[PBEsol+DMFT] Ni9Si2Sb in No. 123: largest screened d-shell local moment in the paramagnetic phase = 0.063 μ_B, max. d-shell μ_inst = 1.009 μ_B
[PBEsol+DMFT] L12 TiPt3 in Pm-3m, In substituting for Ti, 1 in 8: largest screened d-shell local moment in the paramagnetic phase = 0.087 μ_B, max. d-shell μ_inst = 1.553 μ_B
[PBEsol+DMFT] MnFe3CoNi in No. 99: largest screened d-shell local moment in the paramagnetic phase = 1.713 μ_B, max. d-shell μ_inst = 2.346 μ_B, QP mass enhancement = 2.531
[PBEsol+DMFT] Ru4FeIr4 in No. 139, (110)-oriented surface, 11.3 Å thick film: largest screened d-shell local moment in the paramagnetic phase = 1.415 μ_B, max. d-shell μ_inst = 2.243 μ_B, QP mass enhancement = 1.667